Computed values

- amorphous InGaZnO4 of low density (5.24 g/cm³), O atom (neighbours Ga at 1.84 Å (which has 4 O), Ga at 1.96 Å (5 O), In at 2.11 Å (5 O); 2.43 Å from the defect) at an O vacancy (charge +2; the missing O was bonded to 1 In, 1 Ga and 1 Zn; nearest metals In at 2.5 Å, Zn at 2.7 Å, Ga at 2.8 Å, Zn at 3.0 Å and In at 3.1 Å), 1 eV broadening, energy scale calibrated to ZnO's measured peak: r2SCAN with a full core hole (remark: not checked against measurements; a learned potential made the glass) absolute height of the 1st of 4 peaks in the oxygen K-edge absorption spectrum 1.17 Mb, O K-edge XANES peak height (absolute cross section, 2nd of 4 peaks) 0.93 Mb, O K-edge absorption cross section at the 3rd of 4 peaks 0.40 Mb, O K-edge absorption cross section at the 4th of 4 peaks 0.41 Mb